Calculated properties

According to r²SCAN+rVV10, hexagonal BN in P63/mmc (layered hexagonal structure, in shear on (10-10) along [-12-10], other stresses relaxed) has a volume change (at 1.4% shear strain) of 0.0 %.